First-principles data

[rev-vdW-DF2//r²SCAN+rVV10] H/Si(100), coverage 5.1 H nm⁻², adsorbed on the clean p(2×2) buckled-dimer reconstruction, removal of one surface atom as SiH4(g), A = 1.18 nm² per surface cell (remark: not checked against measurements; an upper bound): E_rem, lowest value among the sites found, any ligands sourced from the surface = 5.17 eV
[rev-vdW-DF2//r²SCAN+rVV10] F/Ge(100), coverage 12.5 F nm⁻², adsorbed on the clean p(2×2) buckled-dimer reconstruction, removal of one surface atom as GeF(g), A = 1.28 nm² per surface cell (remark: not checked against measurements; a rebuilt layer, which a real surface needn't reach; an upper bound): E_rem, lowest value among the sites found, any ligands sourced from the surface = 3.16 eV
[RPBE//r²SCAN+rVV10] NiAl(110) surface carrying 26.0 adsorbed oxygen atoms per nm², with no adsorbates beforehand, removal of one surface atom as Ni(g), A = 0.92 nm² per surface cell (remark: not checked against measurements; a rebuilt layer, which a real surface needn't reach; an upper bound): E_rem, lowest value among the sites found, any ligands sourced from the surface = 5.00 eV
[HSE06//r²SCAN+rVV10] AlN(10-10) from a bare start, with 6.5 N per nm² substituted, each by 3 F, removal of one surface atom as AlF3(g), A = 0.93 nm² per surface cell (remark: not checked against measurements; a rebuilt layer, which a real surface needn't reach; an upper bound): E_rem, lowest value among the sites found, any ligands sourced from the surface = 2.61 eV
[HSE06//r²SCAN+rVV10] initially bare a-InGaZnO4 with 1.7 HF adsorbed per nm², removal of one surface atom as ZnF2(g), A = 1.16 nm² per surface cell (remark: not checked against measurements; a rebuilt layer, which a real surface needn't reach; an upper bound; one patch of a glass that a learned potential made): E_rem, lowest value among the sites found, any ligands sourced from the surface = 4.54 eV
[HSE06//r²SCAN+rVV10] hydroxyl-terminated bixbyite In2O3(111) (3.4 bridging OH nm⁻²) with an additional 0.6 HCl nm⁻² adsorbed, removal of one surface atom as H2O(g), A = 1.78 nm² per surface cell (remark: not checked against measurements; a rebuilt layer, which a real surface needn't reach; an upper bound): E_rem, lowest value among the sites found, any ligands sourced from the surface = 0.93 eV
[RPBE//r²SCAN+rVV10] initially clean w-ZnO(10-10) after exchanging 1.5 O per nm² for 2 Cl each, removal of one surface atom as ZnCl2(g), A = 1.34 nm² per surface cell (remark: not checked against measurements; an upper bound): E_rem, lowest value among the sites found, any ligands sourced from the surface = 1.99 eV
[rev-vdW-DF2//r²SCAN+rVV10] RuAl(110) surface carrying 12.0 adsorbed bromine atoms per nm², with no adsorbates beforehand, removal of one surface atom as RuBr4(g), A = 1.00 nm² per surface cell (remark: not checked against measurements; a rebuilt layer, which a real surface needn't reach; an upper bound; r2SCAN+rVV10's magnetism here may be an artefact): E_rem, lowest value among the sites found, any ligands sourced from the surface = 5.14 eV
[RPBE//r²SCAN+rVV10] initially bare Ru(0001), after adsorbing 7.9 Br per nm², removal of one surface atom as RuBr(g), 0.76 nm² cell (remark: not checked against measurements; an upper bound): E_rem, lowest value among the sites found, any ligands sourced from the surface = 5.08 eV
[RPBE//r²SCAN+rVV10] adsorbate-free Ag(100), removal of one surface atom as Ag(g), A = 1.33 nm² per surface cell (remark: not checked against measurements; an upper bound): E_rem, lowest value among the sites found, any ligands sourced from the surface = 2.36 eV
[RPBE//r²SCAN+rVV10] initially bare Cu(111), after adsorbing 18.2 Br per nm², removal of one surface atom as CuBr2(g), 0.66 nm² cell (remark: not checked against measurements; a rebuilt layer, which a real surface needn't reach; an upper bound): E_rem, lowest value among the sites found, any ligands sourced from the surface = -0.76 eV
[rev-vdW-DF2//r²SCAN+rVV10] H adsorbed on clean diamond C(100)-2×1 with unbuckled dimers, 15.8 atoms/nm², removal of one surface atom as CH(g), A = 1.01 nm² per surface cell (remark: not checked against measurements; an upper bound; r2SCAN+rVV10's magnetism here may be an artefact): E_rem, lowest value among the sites found, any ligands sourced from the surface = 10.80 eV